Simulation summary

[LDA] ZnCu2SiSe2Te2 (No. 42): K0 = 69 GPa
[PBEsol] ordered Mg0.6Zn0.4O (No. 12): K0 = 168 GPa
[PBEsol] InBNP (No. 26): K0 = 132 GPa
[PET-OMAD-S (machine-learned potential)] Ga2PdIrSr (No. 119): K0 = 85 GPa
[PBEsol] InAl2NAs2 (Immm): K0 = 97 GPa
[PBEsol] aluminum arsenate (No. 65): K0 = 225 GPa [measured: AlAsO4 (trigonal, P3121): bulk modulus = 36 GPa]
[PBEsol] InGaN2 (Cm): K0 = 156 GPa
[PBEsol] Zr2HfN2 (No. 71): K0 = 202 GPa
[PBEsol] AgIn4AlSe8 (P-42m): K0 = 30 GPa
[SevenNet-l3i5 (machine-learned potential)] HfScY (No. 107): K0 = 68 GPa
[HSE06] ordered AlAs0.25Sb0.75 (No. 160): K0 = 60 GPa
[PBEsol] PbIn4S3 (No. 139): K0 = 59 GPa
[MACE-MPA-0 (machine-learned potential)] Ni2CuPt6Co3 (No. 12): K0 = 221 GPa
[MACE-MPA-0 (machine-learned potential)] ordered Ta0.75Nb0.25AsS (No. 6): K0 = 118 GPa
[PBEsol] In2SnTe5 (P1): K0 = 17 GPa
[PBEsol] Ag4Mg2EuSr5 (No. 139): K0 = 29 GPa